DFT results

[r2SCAN+rVV10] Y4AuAsTe2 (P2/m, no. 10): average QTAIM atomic volume of Y = 16.3 Å³, average QTAIM atomic volume of Au = 36.9 Å³, average QTAIM atomic volume of As = 34.3 Å³, average QTAIM atomic volume of Te = 40.2 Å³
[r2SCAN+U+rVV10] NaFe2Br8 (P-1): average Bader charge of Na = 0.88 e, average Bader charge of Fe = 1.40 e, average Bader charge of Br = -0.46 e
[r2SCAN+rVV10] Sr3Ca4Bi4 (Immm, no. 71): compression modulus = 33 GPa
[r²SCAN] BaRhAl (Pnma, no. 62): compression modulus = 31 GPa
[r2SCAN shifted to the HSE06 gap] KLiCuF6 (C2/m, no. 12): refractive index extrapolated to infinite wavelength = 2.66, high-frequency dielectric constant = 7.07, n at 589 nm = 1.44, zero-frequency electronic birefringence Δn(0) = 1.176, birefringence at a wavelength of 589 nm = 1.625, direct absorption edge (α = 1 μm⁻¹) = 1.06 eV
[r²SCAN] Y2VZnN (P4/mmm, no. 123): elastic constant C11 = 200 GPa, elastic constant C12 = 22.9 GPa, elastic constant C13 = 57.3 GPa, elastic constant C33 = 274 GPa, elastic constant C44 = 68.5 GPa, elastic constant C66 = 42.5 GPa
[r2SCAN+rVV10] C14H11N2O11Tb (P-1, no. 2): per-atom electron population of the occupied N(2p) states = 3.5, normalized first moment of the occupied N 2p projected density of states about the VBM = -3.71 eV, per-atom electron population of the occupied H(1s) states = 0.5, normalized first moment of the occupied H 1s projected density of states about the VBM = -6.12 eV, per-atom electron population of the occupied Tb(5d) states = 1.2, normalized first moment of the occupied Tb 5d projected density of states about the VBM = -3.22 eV
[r2SCAN with spin–orbit coupling] Cs2PbTa6Cl18 (R-3, no. 148): r2SCAN Eg w/ SOC = 1.36 eV
[r²SCAN] ErCd2 (P6/mmm, no. 191): unscreened free-carrier plasma energy ħω_p = 5.67 eV, minimum principal-axis bare plasma energy ħω_p,min = 4.98 eV, lowest plasmon excitation energy = 7.59 eV, negative of the ratio of the real to the imaginary part of the permittivity at 633 nm = 0.64, solar absorptance αs (opaque) = 40 %, luminous transmittance T_lum for a 10 nm thin film = 43 %
[r²SCAN] Y2NiCu (P21/m, no. 11): ε′(633 nm) = -4.3, imaginary part of the dielectric constant at a wavelength of 633 nm = 17
[r²SCAN] LaRhCuAl2 (P4/nmm): per-atom electron population of the occupied Cu(3d) states = 9.7, normalized first moment of the occupied Cu 3d projected density of states about EF = -3.46 eV, per-atom electron population of the occupied Al(3p) states = 2.2, normalized first moment of the occupied Al 3p projected density of states about EF = -2.73 eV
[r²SCAN] SrNiCu2Ga4 (R-3m): per-atom electron population of the occupied Ni(3d) states = 8.9, normalized first moment of the occupied Ni 3d projected density of states about EF = -2.06 eV, per-atom electron population of the occupied Cu(3d) states = 9.7, normalized first moment of the occupied Cu 3d projected density of states about EF = -3.69 eV, per-atom electron population of the occupied Ga(4s) states = 1.3, normalized first moment of the occupied Ga 4s projected density of states about EF = -6.54 eV
[r²SCAN] LaIr3Si7 (R-3c, no. 167): elastic constant C11 = 349 GPa, elastic constant C12 = 94.5 GPa, elastic constant C13 = 97.7 GPa, elastic constant C33 = 341 GPa, elastic constant C44 = 131 GPa, elastic constant C14 = -7.5 GPa
[r2SCAN+rVV10] YSb2 (Pnma, no. 62): unscreened free-carrier plasma energy ħω_p = 3.26 eV, minimum principal-axis bare plasma energy ħω_p,min = 1.96 eV, lowest plasmon excitation energy = 15.26 eV, solar absorptance αs (opaque) = 47 %, luminous transmittance T_lum for a 10 nm thin film = 18 %, width of the hyperbolic frequency range = 0.00 eV
[r²SCAN] Hf2Co3CuAl2 (P3m1, no. 156): Hf 5d partial density of states at the Fermi level per eV per Hf atom = 0.58, Co 3d partial density of states at the Fermi level per eV per Co atom = 0.51, Cu 3d partial density of states at the Fermi level per eV per Cu atom = 0.096, Al 3p partial density of states at the Fermi level per eV per Al atom = 0.42
[r2SCAN+rVV10] C18H16AuCl2N2P (P-1): enthalpy of formation = -0.1 eV atom⁻¹